* RhVTe₂ (P-3m1): r²SCAN+rVV10 maximum on-site magnetic moment 2.34 μ_B, saturation magnetization 0.00 T, absolute spin polarisation at the Fermi level 0.00 %, energy of the lowest non-ferromagnetic order relative to the ferromagnetic state -10 meV per magnetic atom
* MnFe (Cmmm): r²SCAN maximum on-site magnetic moment 3.32 μ_B, saturation magnetization 0.00 T, absolute spin polarisation at the Fermi level 0.00 %, energy of the lowest non-ferromagnetic order relative to the ferromagnetic state -148.9 meV per magnetic atom
* MoN₄ (P312): r²SCAN (remark: the magnetic order is undecided) maximum on-site magnetic moment 0.51 μ_B, saturation magnetization 0.19 T, absolute spin polarisation at the Fermi level 54 %, energy of the lowest non-ferromagnetic order relative to the ferromagnetic state 0.0 meV per magnetic atom
* Al2NbVTe6 (P-1): r²SCAN+rVV10 maximum on-site magnetic moment 2.19 μ_B, energy of the lowest non-ferromagnetic order relative to the ferromagnetic state -55 meV per magnetic atom
* inverse spinel nickel aluminate (Imma): r²SCAN+U maximum on-site magnetic moment 1.67 μ_B, saturation magnetization 0.00 T, energy of the lowest non-ferromagnetic order relative to the ferromagnetic state -7 meV per magnetic atom
* RuV₂O₅ (P2/c): HSE (remark: the magnetic order is undecided) maximum on-site magnetic moment 1.48 μ_B, saturation magnetization 0.42 T, energy of the lowest non-ferromagnetic order relative to the ferromagnetic state 0.0 meV per magnetic atom
* Ba₄Ru₃O₁₂ (R-3m): r²SCAN (remark: the magnetic order is undecided) maximum on-site magnetic moment 1.41 μ_B, saturation magnetization 0.09 T, absolute spin polarisation at the Fermi level 100 %, energy of the lowest non-ferromagnetic order relative to the ferromagnetic state -85 meV per magnetic atom
* LaTi3O6 (P-1): r²SCAN+U maximum on-site magnetic moment 0.82 μ_B, saturation magnetization 0.00 T
* Mg4Ni2SiO8 (I4/mmm): r²SCAN+U maximum on-site magnetic moment 1.65 μ_B, saturation magnetization 0.00 T, energy of the lowest non-ferromagnetic order relative to the ferromagnetic state -117 meV per magnetic atom
* Sn3NbTe5 (P-1): r²SCAN+rVV10 maximum on-site magnetic moment 0.17 μ_B, saturation magnetization 0.00 T, absolute spin polarisation at the Fermi level 0.00 %
* BaFeTe₃ (Pca2₁): r²SCAN maximum on-site magnetic moment 3.34 μ_B, saturation magnetization 0.00 T, absolute spin polarisation at the Fermi level 0.00 %, energy of the lowest non-ferromagnetic order relative to the ferromagnetic state -145 meV per magnetic atom
* Nb₂FeCo (Cm): r²SCAN maximum on-site magnetic moment 2.84 μ_B, saturation magnetization 0.22 T, absolute spin polarisation at the Fermi level 16 %, energy of the lowest non-ferromagnetic order relative to the ferromagnetic state -8 meV per magnetic atom
* IrV2O6 (P42/mnm): r²SCAN+U maximum on-site magnetic moment 0.92 μ_B, saturation magnetization 0.13 T, absolute spin polarisation at the Fermi level 93 %
* NbRuWTe₆ (P2₁): r²SCAN+rVV10 (remark: the magnetic order is undecided) maximum on-site magnetic moment 0.36 μ_B, saturation magnetization 0.00 T, absolute spin polarisation at the Fermi level 0.00 %, energy of the lowest non-ferromagnetic order relative to the ferromagnetic state -2 meV per magnetic atom
* Ti6Ge (P-6m2): r²SCAN maximum on-site magnetic moment 0.63 μ_B, saturation magnetization 0.01 T, absolute spin polarisation at the Fermi level 4 %
* SrTi2H6 (R-3m): r²SCAN+rVV10 maximum on-site magnetic moment 0.74 μ_B, saturation magnetization 0.02 T, absolute spin polarisation at the Fermi level 27 %
* black dioptase (CuSiO3) (R-3): r²SCAN+U maximum on-site magnetic moment 0.71 μ_B, saturation magnetization 0.00 T, energy of the lowest non-ferromagnetic order relative to the ferromagnetic state -14 meV per magnetic atom
* MnTcO₃ (Pnma): r²SCAN+U maximum on-site magnetic moment 4.17 μ_B, saturation magnetization 0.00 T, energy of the lowest non-ferromagnetic order relative to the ferromagnetic state -152 meV per magnetic atom
* BaCr2Te4 (P21/m): r²SCAN (remark: the magnetic order is undecided) maximum on-site magnetic moment 3.21 μ_B, saturation magnetization 0.00 T, energy of the lowest non-ferromagnetic order relative to the ferromagnetic state -1 meV per magnetic atom
* ScMg₂Si₂ (P2₁/m): r²SCAN maximum on-site magnetic moment 0.11 μ_B, saturation magnetization 0.01 T, absolute spin polarisation at the Fermi level 1 %
* Y₂Ni₂O₅ (Pmc2₁): r²SCAN+U maximum on-site magnetic moment 1.67 μ_B, saturation magnetization 0.00 T, energy of the lowest non-ferromagnetic order relative to the ferromagnetic state -78 meV per magnetic atom
* Cu2MnIn2V4O16 (C2/m): r²SCAN+U (remark: the magnetic order is undecided) maximum on-site magnetic moment 4.13 μ_B, saturation magnetization 0.12 T, energy of the lowest non-ferromagnetic order relative to the ferromagnetic state -20 meV per magnetic atom
* K₃OsNb₂O₆(BO₃)₂ (Pmm2): r²SCAN maximum on-site magnetic moment 1.02 μ_B, saturation magnetization 0.00 T, energy of the lowest non-ferromagnetic order relative to the ferromagnetic state -198 meV per magnetic atom
* Ca5CAs2 (P-62m): r²SCAN maximum on-site magnetic moment 0.20 μ_B, saturation magnetization 0.01 T, absolute spin polarisation at the Fermi level 23 %